Computed values

When the (0001) surface of InAuPr (P-62m, hexagonal) (top layer Pr3Au, then Au2In3 and, on the other side, top layer Au2In3, then Pr3Au) is calculated with DFT (r2SCAN), the average surface energy is 1.21 J/m² and the average isotropic surface stress (positive = tensile) is 0.6 N/m. When the (01-120) surface of Zn5Se4S (R3m) (ending in Zn5Se4S over Zn5Se4S) is calculated with DFT (r2SCAN), the average surface energy is 0.43 J/m² and the average isotropic surface stress (positive = tensile) is 0.3 N/m. When the (001) surface of Au3CuSc2 (P4mm, tetragonal) (top layer Au, then Sc) is calculated with DFT (r2SCAN), the average surface energy is 1.55 J/m² and the average isotropic surface stress (positive = tensile) is 1.9 N/m. We ran r2SCAN+rVV10 on the (110) surface of Al4InAgTe8 (C2, monoclinic) (top layer a half layer of Te, then AgAl2 and, on the other side, top layer a half layer of Te, then Te) and found that its average surface energy is 0.58 J/m² and its average isotropic surface stress (positive = tensile) is 0.5 N/m. We ran r2SCAN+rVV10 on the (101) surface of ZrTbSb (I4/mmm, tetragonal) (top layer a half layer of Tb, then Zr and, on the other side, top layer a half layer of Tb, then Sb) and found that its average surface energy is 1.69 J/m² and its average isotropic surface stress (positive = tensile) is 1.4 N/m. We ran DFT (r2SCAN) on the (011) surface of Ti4GeSi7 (I212121) (ending in TiSi2 over TiSi2 and TiGeSi and, on the other side, ending in TiSi2 over TiGeSi) and found that its average surface energy is 1.97 J/m² and its average isotropic surface stress (positive = tensile) is 1.7 N/m. When the (10-11) surface of Mn2Tm (P6_3/mmc, hexagonal) (top layer a half layer of Mn, then Tm and, on the other side, top layer a half layer of Mn, then Mn and TmMn) is calculated with DFT (r2SCAN), the average surface energy is 1.60 J/m² and the average isotropic surface stress (positive = tensile) is 0.9 N/m. We ran DFT (r2SCAN) on the (331) surface of SnRhTa (F-43m, cubic) (top layer Sn, then Rh and, on the other side, top layer Ta, then Rh) and found that its average surface energy is 2.30 J/m² and its average isotropic surface stress (positive = tensile) is 1.5 N/m. We ran r2SCAN+rVV10 on the (001) surface of HgGeS (Pmmn, orthorhombic) (top layer GeS, then GeS and, on the other side, top layer Hg, then Hg) and found that its average surface energy is 0.26 J/m² and its average isotropic surface stress (positive = tensile) is 0.0 N/m. When the (01-12) surface of Ca2RhZn3 (R-3m) (ending in 2 Zn over Ca and, on the other side, ending in Ca over RhZn) is calculated with DFT (r2SCAN), the average surface energy is 0.97 J/m² and the average isotropic surface stress (positive = tensile) is 1.2 N/m. When the (110) surface of In3Ce (Pm-3m, cubic) (top layer 2 In, then CeIn and, on the other side, top layer CeIn, then 2 In) is calculated with DFT (r2SCAN), the average surface energy is 0.89 J/m² and the average isotropic surface stress (positive = tensile) is 0.5 N/m. We ran DFT (r2SCAN) on the (101) surface of Zr4HfC5 (I4/mmm, tetragonal) (top layer a half layer of Zr, then C, Zr, C, Zr, C and Hf and, on the other side, top layer a half layer of Zr, then C, Zr, C and Hf) and found that its average surface energy is 3.60 J/m² and its average isotropic surface stress (positive = tensile) is 0.3 N/m.